First-principles data

At the r²SCAN level, a Mn substitutional on Al (Mn_Al) in A15 V3Al (1 out of 8) shows a spin polarization near E_F of -13.18 %. According to r²SCAN, a Pb substitutional on Sb (Pb_Sb) in hexagonal La3Co3Sb [P6_3/m] (1 out of 4) (remark: doubtful: the cells may differ in a second way, such as a distortion that only some of them made, so their differences needn't come from the stated change) has an energy of substitution of 1.0 eV. According to BEEF-vdW, rhombohedral Ba3W2O9 [R-3c] (remark: doubtful: it includes the strain energy of another functional's geometry) has an E_form of -2.7 eV per atom. According to PBEsol+DMFT, a Co substitutional on Fe (Co_Fe) in a sheet of YFeF6 (doped with 25% cobalt) has a largest long-lived d-shell local moment in the paramagnetic state of 4.807 μ_B and a largest instantaneous d-shell magnetic moment of 4.825 μ_B. At the BEEF-vdW level, In substituting for Zn in BaMgZn2Al2 [P-3m1] (1 in 8) shows an energy of substitution of 0.2 eV. At the rSCAN level, YIr3Al2 [P6/mmm] shows a N(E) within ~0.4 eV of E_F of 0.576 states/eV per atom. At the PET-MAD-S 1.6 (machine-learned potential) level, tetragonal Ti3Cu2Ga [P4/mmm] shows a Voigt–Reuss–Hill shear modulus of 57.50 GPa, a VRH-averaged elastic modulus E of 148.8 GPa, an elastic stiffness constant C11 of 162.1 GPa, an elastic stiffness constant C12 of 101.2 GPa, an elastic stiffness constant C13 of 86.95 GPa and an elastic stiffness constant C33 of 209.4 GPa. According to optB86b-vdW, tetragonal ScMnGe (001) [P4/nmm] (20.2-Å-thick slab) (remark: doubtful: it includes the strain energy of another functional's geometry) has an E_surf of 1.2 J/m2. At the PBEsol level, a neutral P monovacancy (V_P) (next to 1 Al and 3 In) in monoclinic In2Al2N3P [Pm] (32-atom supercell) shows a N(E) within ~0.4 eV of E_F of 0.127 states/eV per atom. At the HSE06 level, tetragonal MgIn2Ga9 [P4/mmm] shows a N(E) within ~0.4 eV of E_F of 0.322 states/eV per atom. At the SevenNet-l3i5 (machine-learned potential) level, an Al substitutional on Zn (Al_Zn) (next to 4 Te) in monoclinic ordered Cd0.5Zn0.5S0.25Te0.75 [Pm] (1 out of 8) shows an energy of substitution of -0.2 eV. At the HSE12 level, a (11-20) slab of Ga4N3P (≈8-Å-thick layer with the outermost P substituted by Sb, indices in the ordered crystal's lattice basis) shows a theoretical minimum direct energy gap of 1.496 eV. According to HSE03, tetragonal Pt5SnP [P4/mmm] has a N(E) within ~0.4 eV of E_F of 0.298 states/eV per atom. According to PBEsol, the (100) surface of SrRhNiGa2 [I-4m2] (8.2 Å film) has a work function of 3.8 eV. According to r²SCAN+rVV10, orthorhombic SnSTe [Imma] has a N(E) within ~0.4 eV of E_F of 0.205 states/eV per atom. At the r²SCAN level, neutral Sb on the Te site (Sb_Te) in tetragonal USbTe [P4/nmm] (24-atom supercell) shows a N(E) within ~0.4 eV of E_F of 0.967 states/eV per atom, a spin polarization near E_F of 75.86 %, a total spin moment m_s of the cell of 20.33 μ_B and a largest single-site spin moment (m_max) of 2.543 μ_B. According to PBEsol+DMFT, the (010) surface of V2Se3 [Cm] (15.5 Å film) has a largest long-lived d-shell local moment in the paramagnetic state of 1.050 μ_B, a largest instantaneous d-shell magnetic moment of 2.095 μ_B and a mass enhancement m*/m of 1.898. According to MACE-MPA-0 (machine-learned potential), orthorhombic PtGeTe (010) [Pca2_1] (12.6-Å-thick slab) has an E_surf of 0.4 J/m2. At the PBEsol level, trigonal Pd2Ag7 (10-10) [P-31m] (12.8-Å-thick slab) shows an E_surf of 1.4 J/m2. According to HSE06, orthorhombic ordered PtGe0.5Sn0.5 (100) [Pmmn] (11.9-Å-thick slab) (remark: doubtful: it includes the strain energy of another functional's geometry) has an E_surf of 1.1 J/m2. At the r²SCAN level, a neutral Pd monovacancy (V_Pd) (site 5 of 5) in tetragonal YTi3Pd12 [P4/mmm] (32-atom host supercell, chemical potentials taken from the elemental phases) shows a formation enthalpy of 2.2 eV. According to optPBE-vdW, orthorhombic CuZn3Ga (010) [Cmcm] (5.7-Å-thick slab) (remark: doubtful: it includes the strain energy of another functional's geometry) has an E_surf of 0.9 J/m2. According to MS-B86bl, rhombohedral Hf2ZrNbN4 (11-20) [R-3m] (4.7-Å-thick slab) has a N(E) within ~0.2 eV of E_F of 0.621 states/eV per atom. At the PBEsol level, rhombohedral ordered In0.2Al0.8As0.2Sb0.8 [R3m] (remark: without LO-TO splitting) shows a top zone-centre optical mode of 348 cm^-1. At the r²SCAN level, triclinic ordered AgGaTe0.5Se1.5 [P1] shows an average volume per atom of 26 A^3/atom. At the r²SCAN-L level, a two-dimensional structure of Cu2TeCl6 shows a theoretical widest gap in the density of states around E_F of 1.496 eV and a theoretical occupied-unoccupied gap of 1.496 eV. According to HSE06+D3(BJ), Bi substituting for Hg in CdHg2S3 [C2] (1 in 8) (remark: doubtful: it includes the strain energy of another functional's geometry) has an energy of substitution of 1.0 eV. At the HSE06 level, a Cu substitutional on Ge (Cu_Ge) in D019 Fe3Ge [P6_3/mmc] (1 out of 6) shows an energy of substitution of 0.6 eV. At the rigid-ion Morse (force field) level, orthorhombic ordered Mg2Si0.5Ge0.5O4 [Pmc2_1] shows an average volume per atom of 11 A^3/atom. At the HISS level, tetragonal ordered Hf0.25Ti0.25Zr1.5Pd [I4mm] shows a theoretical band gap E_g of 0.0 eV. According to TASK, a neutral Zn monovacancy (V_Zn) in cubic MgZrRhZn [F-43m] (32-atom supercell) has a N(E) within ~0.4 eV of E_F of 0.593 states/eV per atom. According to BEEF-vdW, As substituting for P (9-fold site) in MgCo6P4 [P-6m2] (1 in 12) has an energy of substitution of 1.4 eV.